DFT results

BaCaO₆Zr₂ in P4/mmm, tetragonal was studied in r²SCAN (remark: doubtful: it includes the strain energy of another functional's geometry), where its formation energy per atom equals -3.54 eV atom⁻¹.
Within r²SCAN, Br₃Cl₃Cs₂Pb₂ in Pmm2, orthorhombic is found to have an average volume per atom of 39.3 Å^3/atom.